We ran r2SCAN on CaV2S3 [R-3c] and found that its shear modulus of elasticity is 52 GPa and its Young's modulus is 127 GPa. When V3MnCo4 [Im-3m] is calculated with r²SCAN+rVV10, the calculated bandgap is 0.0 eV. When CsFePO5 [P-1] is calculated with r²SCAN+U, the density ρ is 3.72 g/cm^3 and the formation energy ΔE_cp relative to the most competing phases is 62 meV/atom. We ran r²SCAN+rVV10 on Th2TeS [P63/mmc] and found that its formation energy ΔE_cp relative to the most competing phases is 36 meV/atom and its total DOS at the Fermi energy is 0.87 per eV per atom. When Li2AgO2 [Immm] is calculated with r2SCAN, the density ρ is 4.61 g/cm^3, the formation energy ΔE_cp relative to the most competing phases is 55 meV/atom and the cohesive energy E_c is 3.62 eV per atom. When LiZnScN2 [P3m1] is calculated with diffusion Monte Carlo on cohesion (with LDA's fixed nodes, against r²SCAN), the DMC correction to the cohesive energy is -0.14 eV per atom. We ran r2SCAN on Mg2Fe13V8O32 [C2/m] and found that its density ρ is 4.83 g/cm^3, its formation energy ΔE_cp relative to the most competing phases is -2 meV/atom and its cohesive energy E_c is 5.63 eV per atom. When TmSc3O6 [Pcca] is calculated with r2SCAN, the density ρ is 5.35 g/cm^3 and the formation energy ΔE_cp relative to the most competing phases is 13 meV/atom.